Calculated properties

[HSE06] monoclinic HfO₂, scandium-yttrium pair (Sc(Hf)–Y(Hf)): complex binding energy (Sc(Hf)⁰ + Y(Hf)⁰ ⇌ (Sc(Hf)–Y(Hf))⁰, energy released on pairing) = 1.13 eV, complex binding energy (Sc(Hf)⁻¹ + Y(Hf)⁻¹ ⇌ (Sc(Hf)–Y(Hf))⁻², energy released on pairing) = -0.17 eV
[HSE06] monoclinic ZrO2 (space group P21/c), Ga on Zr's site next to Hf on Zr's site: complex binding energy (Ga(Zr)⁰ + Hf(Zr)⁰ ⇌ (Ga(Zr)–Hf(Zr))⁰, energy released on pairing) = 0.01 eV, complex binding energy (Ga(Zr)⁻¹ + Hf(Zr)⁰ ⇌ (Ga(Zr)–Hf(Zr))⁻¹, energy released on pairing) = 0.01 eV
[PBE0] alpha-quartz SiO2 (space group P3221), C on Si's site next to N on O's site (remark: the host may rearrange around C_Si–N_O(+1)): complex binding energy (C(Si)⁰ + N(O)⁺¹ ⇌ (C(Si)–N(O))⁺¹, energy released on pairing) = 1.68 eV